Computed values

insertion WCl5(g) + GeH2(g) → W(GeH2Cl)Cl4(g) by ωB97X-D3(BJ) (remark: the bond is only partly broken in the product) → W···Cl separation in the product after cleavage of this bond 2.65 Å, product Mayer bond order for the broken tungsten–chlorine bond 0.40, product W-Ge bond length (bond formed by the reaction) 2.54 Å, Mayer bond index for the W-Ge bond formed in the product 0.85, product Ge-Cl bond length (bond formed by the reaction) 2.22 Å, Mayer bond index for the Ge-Cl bond formed in the product 0.80
gas-phase TS for protolytic formation of W(PH2)Cl5 from WCl6 and PH3 with release of HCl, S = 0 pathway by ωB97X-D3(BJ) → d(W–Cl) of the breaking bond 2.72 Å, breaking-bond W-Cl MBO 0.50, d(H–P) of the breaking bond 1.84 Å, breaking-bond H-P MBO 0.30, interatomic distance R(W-P) of the incipient bond 2.57 Å, MBO(W···P) for the bond being formed 0.86